Formula, Symmetry, Case, Functional, Result
PtSrRa2O6, "Fm-3m, #225", -, DFT-PBEsol, cell volume per atom 15.8 Å³ per atom
Ag2Sn, I4/mmm, "(100) surface, 7.3 Å film", DFT-HSE06, WF 4.21 eV
HgZn2S3, R3m, -, DD-RSH-CAM, calculated largest energy gap near the Fermi level 2.166 eV; calculated energy of the lowest unoccupied state relative to the highest occupied state 2.166 eV
CdBr2, R-3m, "sheet, 3 layers", DFT (LDA), ionization potential 7.06 eV